Simulation summary

When InAl5N6 (space group Cm) (uniaxial strain ε = -1.5% along [100]) is calculated with PET-OMAD-S (machine-learned potential), the strain energy E_s is 2.083 meV atom⁻¹ and the σ_uniaxial (tensile > 0) is -3.956 GPa.
When PbNb2O6 (space group R3) (+1.5% biaxial strain in the (0001) plane, other dimensions held) is calculated with PET-OMAD-S (machine-learned potential), the strain energy E_s is 3.664 meV atom⁻¹ and the average in-plane stress (tensile positive) is 2.766 GPa.
When Nb4TaVC2N4 (space group Cm) (+2% strain along the [100] axis, no transverse cell relaxation) is calculated with PET-OMat-S (machine-learned potential), the strain energy E_s is 7.447 meV atom⁻¹ and the σ_uniaxial (tensile > 0) is 10.43 GPa.
When orthorhombic perovskite magnesium metagermanate (+1% equibiaxial strain in (001)) is calculated with DFT-PBEsol, the strain energy E_s is 2.151 meV atom⁻¹ and the average in-plane stress (tensile positive) is 4.041 GPa.
We ran DFT-PBEsol on InAlPSb (space group R3m) (+2% uniaxial strain along [11-20]) and found that its strain energy E_s is 2.512 meV atom⁻¹ and its σ_uniaxial (tensile > 0) is 1.575 GPa.
We ran DFT-PBE on TiSiO4 (space group Cmmm) (+2% biaxial strain in the (001) plane) and found that its strain energy E_s is 8.376 meV atom⁻¹ and its average in-plane stress (tensile positive) is 7.228 GPa.
When BaZrSb6 (space group C2/m) (-1.2% equibiaxial strain in (001)) is calculated with PET-MAD-S 1.6 (machine-learned potential), the strain energy E_s is 1.565 meV atom⁻¹ and the average in-plane stress (tensile positive) is -0.666 GPa.
When lead metasilicate (space group Pm-3m) (-0.8% equibiaxial strain in (111)) is calculated with PET-OMat-S (machine-learned potential), the strain energy E_s is 2.287 meV atom⁻¹ and the average in-plane stress (tensile positive) is -4.346 GPa.
We ran SevenNet-l3i5+D3(BJ) (machine-learned potential) on gray arsenic (uniaxial strain ε = +1.2% along [1-100]) and found that its strain energy E_s is 0.692 meV atom⁻¹ and its σ_uniaxial (tensile > 0) is 0.877 GPa.
We ran MACE-MPA-0+D3(BJ) (machine-learned potential) on Rb2N2O3Se2S (space group Pm) (+1.6% biaxial strain in the (001) plane, other dimensions held) and found that its strain energy E_s is 1.294 meV atom⁻¹ and its average in-plane stress (tensile positive) is 0.514 GPa.
When protactinium oxytribromide (space group C2/m) (shear strain of +2.4% between the [100] and [010] directions) is calculated with CHGNet 0.3.0+D3(BJ) (machine-learned potential), the strain energy E_s is 0.083 meV atom⁻¹ and the shearing stress (τ) is 0.038 GPa.
When TiSn2S4Se2 (space group P3m1) (shear strain of +4.5% between the [1-100] and [0001] directions) is calculated with PET-MAD-S 1.6+D3(BJ) (machine-learned potential), the strain energy E_s is 1.539 meV atom⁻¹ and the shearing stress (τ) is 0.504 GPa.
We ran DFT-r2SCAN on Zn2SSe (space group P-4m2) (+2.25% biaxial strain in the (001) plane) and found that its strain energy E_s is 4.800 meV atom⁻¹ and its average in-plane stress (tensile positive) is 1.696 GPa.
When TiTaCo2Al8 (space group Imm2) (+2% equibiaxial strain in (001)) is calculated with PET-OMat-S (machine-learned potential), the strain energy E_s is 8.195 meV atom⁻¹ and the average in-plane stress (tensile positive) is 4.204 GPa.
When niobium phosphide (space group I41md) (+1% equibiaxial strain in (001)) is calculated with DFT-PBE, the strain energy E_s is 3.252 meV atom⁻¹ and the average in-plane stress (tensile positive) is 3.543 GPa.
When rhombohedral BiAlO3 (space group R3c) (+1% equibiaxial strain in (0001)) is calculated with DFT-PBE, the strain energy E_s is 2.672 meV atom⁻¹ and the average in-plane stress (tensile positive) is 3.671 GPa.